Simulation summary

| Formula | Symmetry | Case | lab value | Functional | Remark | Ionization potential [eV] |
|---|---|---|---|---|---|---|
| Sn2Ge2S3Se5 | - | sheet | - | DFT (PBEsol) | doubtful | 6.02 |
| HfNAt | - | P substituting for N in a sheet, 1-in-8 replacement | - | r²SCAN+D3(BJ) | doubtful | 5.19 |
| KLaSSe | R3m | (11-20) surface, 6.5 Å film | - | r²SCAN+SOC | - | 4.28 |
| SrLaO4(010) surface | No. 8 | slab thickness = 8.1 Å | - | HISS | - | 5.38 |
| NaBi2NbO6 | P21/c | (010) surface, 9.1 Å film | - | r2SCAN meta-GGA | - | 5.77 |
| HgSe | Pnma | sheet, 3 layers | HgSe (F-43m): ionisation energy = 5.8 eV (photoelectric threshold) | r²SCAN+rVV10 | - | 5.30 |
| YAgSe2(001) surface | No. 113 | slab thickness = 12.8 Å | - | rSCAN | - | 5.53 |
| CuInTe2(100) surface | No. 31 | slab thickness = 8.8 Å | - | HISS+SOC | - | 5.33 |